{"compound": "rutile tin dioxide", "space_group": "P42/mnm, #136", "system": "Y incorporated on the Sn sublattice (YSn), charge 0, spin 1/2, about Cs symmetry, nucleus: Sn with 6 O at 2.06 to 2.08 Å, 3.63 Å from the atom with the most spin", "method": "r2SCAN on HSE06 geometries", "remark": "the isotropic part lacks core polarization", "isotropic ¹¹⁹Sn hyperfine coupling constant A_iso [MHz]": 25.3, "¹¹⁹Sn dipolar hyperfine coupling T (A∥ = a_iso + 2T) [MHz]": -0.39}